Simulation summary

HSE06 gives C substituting for O, with H added, near the a-SiO$_2$/a-InGaZnO$_4$ interface (2.5 Å deep in a-InGaZnO$_4$, measured from interface 2) (remark: one site in one model; a metastable level; the glass itself may hold the carrier; includes a wider rearrangement of the stack; an unsure charge correction; this method missed its lab check) a transition level above valence band of amorphous InGaZnO4 (+4/+3) of 1.65 eV.